Computed values

Crystal	Symmetry	System	Theory	Remark	Density of states within about 0.4 eV of the Fermi level [states/eV per atom]
Mg3As2P4	P-43m, no. 215	-	DFT (LDA)	-	0.278
TaHfCN	R3m, no. 160	-	DFT-PBE	-	0.284
TiSe (titanium(II) selenide)	Pnma, no. 62	V_Ti^{×} center, supercell size: 32 atoms	GFN1-xTB (tight binding)	doubtful: it relaxed to a cell whose proportions differ from the given one's by over 8%	3.074
BiSb3	R3m	Sn substituting for Sb (next to 6 Sb), 1 in 21	DFT-PBE	-	0.233
Ni2PtIrSi4	Pm, no. 6	Al_Ni center (site 2 of 2), 1 in every 8 substituted	DFT-r2SCAN	-	0.284
Al4Ba	I4/mmm, no. 139	V_Al^{×} center (4-fold site), 25-atom simulation cell, +1.5% equibiaxial strain parallel to (001)	revPBE+D3(BJ)	-	0.323
Al7Cu	C2/m, no. 12	V_Al^{×} center (site 4 of 4), supercell size: 24 atoms	DFT-PBEsol	-	0.405
AlNb2C MAX phase	P6_3/mmc, no. 194	Nb_i^{×} center, supercell size: 32 atoms	DFT-PBE	-	0.406
ordered W0.125Mo0.875N	Cm, no. 8	V_Mo^{×} center (site 5 of 5), supercell size: 32 atoms	DFT-r2SCAN	-	0.373
Li2F	P-3m1, no. 164	C_F center, 1 in every 9 substituted	DFT-PBE	-	0.191
NiNbSi	F-43m, no. 216	-	r2SCAN+rVV10	doubtful	0.786
Sn3NbS6Se2	P-3m1, no. 164	Br_Se center, 1 in every 6 substituted	PBE+D3(BJ)	-	0.289